PBEsol on HSE06 geometries run on w-AlN, Hf incorporated on the Al sublattice adjacent to Hf incorporated on the Al sublattice, charge 0, spin 1, about Cs symmetry, nucleus: Al with 4 N at 1.88 to 1.91 Å, 3.04 Å from the atom with the most spin (remark: the ground state is unsure) finished: ²⁷Al quadrupolar coupling constant = 2.89 MHz, net spin within the atom's Voronoi cell = 0.085 electrons
DD-PBE0 on HSE06 geometries run on sapphire (Al2O3), Ca incorporated on the Al sublattice adjacent to Hf incorporated on the Al sublattice, charge +1, spin 1/2, about C1 symmetry, nucleus: Al with 6 O at 1.84 to 1.97 Å, 1.87 Å from the atom with the most spin finished: ²⁷Al quadrupolar coupling constant = 1.26 MHz, net spin within the atom's Voronoi cell = -0.005 electrons